Simulation summary

- combined attack of HF and H3O⁺ on Si(OH)3-OH with Si–O bond breaking in aqueous medium, associative reaction path, 1 M etchant as a preformed complex, 3 added explicit waters: DLPNO-CCSD(T)/CBS//B3LYP-D4 plus ωB97M-V/SMD solvation (remark: this method missed its lab check) Gibbs free energy change from the separated reactants to the product complex at 25 °C -12.4 kJ mol⁻¹
- rhombohedral BTO, Si-for-Ba substitution (Si_Ba), dopant-favourable growth limit, (Δμ_Si, Δμ_Ba) = (-0.4, -2.17) eV with respect to the elements: r2SCAN with HSE06 band edges (remark: not checked against measurements) formation energy in the +2 charge state with the Fermi level at the valence band maximum -3.04 eV, formation energy in the +1 charge state with the Fermi level at the valence band maximum 0.14 eV, formation energy in the 0 charge state with the Fermi level at the valence band maximum 3.23 eV, formation energy for E_F in the middle of the band gap 0.92 eV
- Mn impurity at the hcp Ru (11-24)[1-100] symmetric tilt GB, occupying Ru lattice sites, 3.1 solutes per nm²: DFT-PBEsol moment on the Mn solute atom 3.04 Bohr magnetons
- HfZrO4 in Pc, Al on Hf's site next to N on O's site, polar orthorhombic phase, Hf and Zr in alternate (001) planes, charge +3, at a 3-fold site of O, C1 symmetry, atom: the defect's N, with 2 O and 1 Al as neighbours: DFT-r2SCAN on-site force constant along the stiffest axis (all other atoms fixed) 46.1 eV/Å², second-largest eigenvalue of the single-atom Hessian (all other atoms frozen) 30.0 eV/Å², on-site force constant along the softest direction (all other atoms fixed) 8.82 eV/Å²
- the reaction Ir(CH2CCH2)(CO)3* → Ir(CO)3* + CH2CCH2* on Ir(111) precovered with 6.2 CH3C per nm², 1.61 nm² cell: harmonic transition-state theory on RPBE//rev-vdW-DF2 log10 of the site-normalized backward rate constant in s⁻¹ at unit coverages, 300 °C 3.5
- bixbyite In2O3 in Ia-3, Al on In's site next to N on O's site, charge +2, spin 1/2, on the In site with 6 O at a mean 2.19 Å, about C1 symmetry, nucleus: In with 6 O at 2.10 to 2.28 Å, 3.18 Å from the atom with the most spin: r2SCAN on HSE06 geometries ¹¹⁵In nuclear quadrupole coupling constant 187 MHz, Voronoi spin population of the atom 0.005 electrons
- Y:HfO2 in the antipolar Pbca phase, 6.25 cation% Y, with compensating V_O on 1.56% of O sites, on a (001) polar-phase template at +2% epitaxial strain, in its own energetically favored orientation, one Hf30Y2O63 quasirandom configuration: DFT-PBEsol (remark: not checked against measurements) film energy relative to the polar orthorhombic phase (Pca2_1) film -19.3 meV per formula unit
- Ni_6 on β-Si3N4(10-10) (4.5 NH2 nm⁻² and 4.5 NH nm⁻²), most stable configuration found, no reaction with the surface: HSE06+D3(BJ)//r2SCAN+rVV10 (remark: the same calculation in r2SCAN+rVV10 missed its lab check; an atom lies within the surface; the program warned about an electronic state) binding energy per atom relative to free atoms (positive = bound) 2.37 eV
- hafnon (hafnium silicate), Ni-for-Hf substitution (Ni_Hf), most stable configuration of each charge state: DFT-HSE06 (remark: not checked against measurements) trace of the relaxation volume tensor for q = -1, E_F at the VBM -3.0 Å3, V_rel (q = -1, E_F = CBM) -6.9 Å3
- polar tetragonal (P4mm) PbZr0.5Ti0.5O3(001) slab between the (001) faces of two short-circuited chromium electrodes, 17 cation planes thick, ending in (Zr,Ti)O2, ordered alloy, bcc Cr strained to fit the film, abrupt single-domain model, planes counted from the interface that the polarization points away from: r2SCAN+rVV10 (remark: not checked against measurements) average cation charge from Bader analysis in cation layer 13 2.46 e, average cation charge from Bader analysis in cation layer 14 1.40 e, average cation charge from Bader analysis in cation layer 15 2.46 e, average cation charge from Bader analysis in cation layer 16 1.38 e, average cation charge from Bader analysis in cation layer 17 1.92 e
- amorphous In-Zn mixed oxide with a molar In-to-Zn ratio of 1:5, O atom (bonded to 1 In and 3 Zn; 3.84 Å from the defect) at an O vacancy (charge +2; the missing O was bonded to 2 In and 2 Zn; nearest metals Zn at 2.0 Å, In at 2.4 Å, Zn at 2.6 Å, In at 2.9 Å and Zn at 3.3 Å): DFT-r2SCAN (remark: not checked against measurements; a learned potential made the glass; without the cell's charged background, about 0.2 eV higher per unit of positive charge; with the core hole its sign may differ) initial-state oxygen 1s core-electron binding energy minus its mean value in the film without defects -0.22 eV, initial-state chemical shift of the O 1s XPS binding energy from the same atom's defect-free value -0.15 eV
- interstitial oxygen in a stack of amorphous Al2O3 sandwiched between Ru(0001) electrodes, distance 3.6 Å to the electrode's outermost atomic plane, interface 1, in the a-Al2O3 layer, 10.5×10¹³ cm⁻²: LAK (remark: one site in one model; the defect moves or rebonds away from this site; includes a wider rearrangement of the stack; only one void was searched; not checked against measurements) E^f at E_F of the metal electrode, vs. O2 molecules -2.99 eV